## TaNi$_{4}$Ga (space group C2/m)
r2SCAN meta-GGA results
R(450 nm): 50 %
R(550 nm): 48 %
R(633 nm): 48 %
R(650 nm): 48 %

## La$_{5}$BiS$_{4}$ (space group I4/mmm)
r2SCAN+rVV10 results
wavelength of the reflectance dip: 390 nm
reflectance at the dip: 17 %

## C$_{13}$H$_{13}$BrO$_{4}$S (space group P$\bar{1}$)
r2SCAN+rVV10 shifted to the HSE06 gap results
direct absorption onset at α = 1 μm⁻¹: 4.49 eV
calculated absorption onset energy minus bandgap: 0.10 eV
direct absorption onset at α = 10 μm⁻¹: 4.62 eV
α$_{direct}$ at λ = 589 nm: 0.00 per μm
ideal solar cell efficiency for a 0.5 μm thick absorber with direct absorption only: 0.0 %

## MgMn$_{3}$CrO$_{8}$ (space group C2/m)
r2SCAN+U results
Mn 3d PDOS per atom integrated over occupied states: 4.8
barycentre of the filled part of the Mn 3d band referenced to the valence band edge E$_{v}$: -5.08 eV
Cr 3d PDOS per atom integrated over occupied states: 4.1
barycentre of the filled part of the Cr 3d band referenced to the valence band edge E$_{v}$: -3.72 eV
O 2p PDOS per atom integrated over occupied states: 5.0
barycentre of the filled part of the O 2p band referenced to the valence band edge E$_{v}$: -4.57 eV